DFT results

With r²SCAN+rVV10, we obtain for one Xe atom in hydrogenated a-Si containing 10 atomic percent hydrogen (represented by H<sub>12</sub>Si<sub>108</sub>) (at one cell's bottleneck, in a ring of 11 Si atoms, centred 2.19 Å from the nearest atom of the undisturbed glass, closest contact Xe to Si 2.90 Å) (remark: a learned potential made the glass; bonds of the glass change; a lower path may be missing) a hopping distance for the barrier crossing of 3.3 angstrom, a Δr<sub>max</sub> of the glass atoms (initial to final state of the jump) of 1.7 angstrom, a migration energy E<sub>m</sub> for that individual jump from its shallower side, computed with coarser settings of 1.32 eV and an activation energy for that single hop out of the deeper well (coarser computational settings) of 1.88 eV.

With r²SCAN+rVV10, we obtain for one H2O molecule in a-Nb<sub>2</sub>O<sub>5</sub> (at one cell's bottleneck, centred 2.38 Å from the nearest atom of the undisturbed glass, closest contact H to O 1.65 Å) (remark: a learned potential made the glass; bonds of the glass change; for the intact gas, which may also react with the glass; a lower path may be missing) a hopping distance for the barrier crossing of 2.3 angstrom, a Δr<sub>max</sub> of the glass atoms (initial to final state of the jump) of 0.9 angstrom, a migration energy E<sub>m</sub> for that individual jump from its shallower side, computed with coarser settings of 0.67 eV and an activation energy for that single hop out of the deeper well (coarser computational settings) of 1.12 eV.

Calculations on one He atom in a-In<sub>2</sub>O<sub>3</sub> (at one cell's bottleneck, in a ring of 3 In and 3 O atoms, centred 1.82 Å from the nearest atom of the undisturbed glass, closest contact He to O 2.03 Å) with r²SCAN+rVV10 (remark: a learned potential made the glass) yield a hopping distance for the barrier crossing of 7.5 angstrom, a Δr<sub>max</sub> of the glass atoms (initial to final state of the jump) of 0.1 angstrom, a migration energy E<sub>m</sub> for that individual jump from its shallower side, computed with coarser settings of 1.60 eV and an activation energy for that single hop out of the deeper well (coarser computational settings) of 1.74 eV.